Ru(0001) (bare) versus SiOCH, represented by methylated amorphous SiO₂ with 2.8 Si–CH₃ and 1.4 OH per nm², initial uptake of dicarbonyl(cyclopentadienyl)(ethyl)ruthenium after the inhibitor acetic acid (100 Pa; a full layer wherever it stays), precursor at 10 Pa by transition-state theory on r2SCAN+rVV10 (no better than guessing on published processes) (remark: this method missed its lab check on sticking probabilities; first steps on ideal surfaces, not a film's selectivity; one patch of a glass that a learned potential made; the slab may have a lower form; this approach missed its lab check on selectivity; uptake on Ru(0001) is rough) -> log10[uptake rate on Ru(0001) / uptake rate on SiOCH] at 150 °C -14.3, log10[uptake rate on Ru(0001) / uptake rate on SiOCH] at 250 °C -12.8, log10[uptake rate on Ru(0001) / uptake rate on SiOCH] at 350 °C -11.7